Computed values

formula	symmetry	case	functional	result
Pb2InTe2Br	Cmcm	-	r2SCAN+rVV10	volume 33.7 Å³/atom
LiAlGeO4	P4122	-	r2SCANh	computed band gap 6.20 eV
IrGe4	P3121	-	r²SCAN	shear modulus 69 GPa; Young's modulus 174 GPa
VO2F (vanadium dioxyfluoride)	Cc	-	r²SCAN	shear modulus 42 GPa; Young's modulus 85 GPa
NaAg2Mg2Ga3S8	Pc	-	derived from HSE06, and from the study of doping limits (r2SCAN, against HSE06's band edges)	span between the two doping limits 1.31 eV
Bi6CuZr6S19Cl5	P21/m	-	r2SCAN+rVV10, for its lowest face	surface energy 0.22 J/m²; ionisation energy of the face 5.46 eV
Tl2Ge5S6	P21	-	vdW-DF3-opt2	exfoliation energy 19.6 meV/Å²
AlTeI	Pnma	point defect Be_Al	the study of a defect (r2SCAN+rVV10, along one configuration coordinate)	width of the defect's emission band at half its height, at 300 K 0.37 eV; defect's Huang-Rhys factor 18.0